DFT results

According to PBEsol, Ga6As5N in P31m has a polycrystalline longitudinal sound velocity of 5.067 km/s, a transverse sound velocity v_t of the polycrystalline aggregate of 2.895 km/s and a Debye temperature (elastic) of 351.0 K. At the r²SCAN level, TeSeO4 in C2221 (remark: doubtful) shows a hole effective mass (harmonic mean over directions) of 2.258 mₑ. At the HSE06 level, the point defect N_O (site 1 of 7) in Y3TaO7 in P-1 (1/28 substitution) shows a theoretical widest DOS gap near the Fermi level E_F of 2.602 eV, a theoretical highest occupied to lowest unoccupied eigenvalue gap of 2.602 eV, a total spin moment per cell of 1 μ_B and a maximum local spin moment of 0.705 μ_B. According to optB88-vdW, a slab cut parallel to the (101) plane of CaCl2 (calcium dichloride) (film thickness ~14 Å) has a VBM depth below vacuum of 7.21 eV.